First-principles data

crystal  space group  system  functional  remark  result
monoclinic indium aluminum gallium nitride InAl3Ga2N6  Cm, No. 8  biaxial ε_∥ = -1.5%, (001) plane  DFT-r2SCAN  -  energy relative to the unstrained cell 7.149 meV/atom; mean in-plane stress, positive in tension -6.818 GPa
HfTaPt10  C2/m  -3% biaxial strain in the (001) plane, other dimensions held  DFT-PBEsol  -  lowest optical phonon at the zone centre (negative if imaginary) 85.54 cm⁻¹
InAlSn2  P4/mmm  -  DFT-HSE06  doubtful: it relaxed to a cell whose proportions differ from the given one's by over 8%  lowest optical phonon at the zone centre (negative if imaginary) 25.97 cm⁻¹
monoclinic cesium palladium iodide CsPdI3  C2/m, No. 12  -  DFT-r2SCAN  -  volume 45 Å³ per atom
LuHfZr2N  P4/mmm  -  PET-MAD-S 1.6 (machine-learned potential)  -  elastic constant C44 72.59 GPa; Poisson's ratio (Hill average) 0.288; longitudinal speed of sound in a polycrystal 4.548 km/s; transverse speed of sound in a polycrystal 2.484 km/s; elastic Debye temperature 307.3 K
cubic intermetallic Ir2CuAl  Fm-3m, No. 225  -  DFT-r2SCAN  -  density of states within about 0.2 eV of the Fermi level 0.892 states/eV per atom; mean Fermi velocity 4.131 10⁵ m/s
rhombohedral CdPb3Se2Te2  R3m, No. 160  -  DFT-PBEsol  -  elastic constant C13 41.48 GPa; elastic constant C33 71.29 GPa; elastic constant C44 27.01 GPa; Poisson's ratio (Hill average) 0.325; longitudinal speed of sound in a polycrystal 3.123 km/s; transverse speed of sound in a polycrystal 1.591 km/s
Y2Ni2Te  P-6m2  +1% biaxial strain in the (0001) plane  DFT-HSE06  -  density of states within about 0.2 eV of the Fermi level 0.651 states/eV per atom; energy relative to the unstrained cell 1.233 meV/atom; mean in-plane stress, positive in tension 1.352 GPa